[HSE06 ΔSCF on r2SCAN+rVV10 geometries] HfO2(001) (monoclinic, clean surface), surface Hf atom (bonded to 5 O, and to F of the adsorbate; 0.9 Å below the adsorbate-free surface's top heavy atom) beside intact adsorbed WF6, surface coverage 0.95 nm⁻² (remark: its lab check passed, but had no case like this; the surface is metastable, as it has a lower form; its calibration, in a metal, may not carry over; at best metastable, as a reacted form is lower; a bond of the surface opens; less sure for a transition metal in a compound): Hf 4f7/2 BE (vs. E_vac of the adsorbate-free surface, one-point calibration to experiment) = 22.25 eV